RPBE//r2SCAN+rVV10 gives the reaction H2O(g) → O(surface) + H2(g) on initially bare Cu(111), after adsorbing 1.5 O per nm² (0.66 nm² cell) (remark: r2SCAN+rVV10 missed its lab check) a mean energy of reaction for building up this coverage from zero of 1.21 eV.

r2SCAN+rVV10 predicts that the reaction HBr(g) → Br(surface) + 1/2 H2(g) on initially bare Si0.5Ge0.5(100), with buckled dimers (p(2×2)), after adsorbing 9.8 Br per nm² (1.23 nm² cell) (remark: this method missed its lab check on metals; a rebuilt layer, which a real surface needn't reach; one random arrangement of the alloy) has a mean energy of reaction for building up this coverage from zero of -1.21 eV.

RPBE//r2SCAN+rVV10 predicts that the reaction NH2(surface) + HCl(g) → Cl(surface) + NH3(g) on β-Si3N4(0001) with 6.0 NH2 and 6.0 NH per nm², after replacing 0.7 NH2 per nm² by Cl (1.50 nm² cell) (remark: not checked against measurements) has a mean energy of reaction for building up this coverage from zero of -0.49 eV.

RPBE//r2SCAN+rVV10 predicts that the reaction O(surface) + F2(g) → 2 F(surface) + 1/2 O2(g) on initially clean m-HfO2(-111) after O → 2 F exchange at 5.3 O sites per nm² (1.31 nm² cell) (remark: not checked against measurements) has a mean energy of reaction for building up this coverage from zero of -4.45 eV.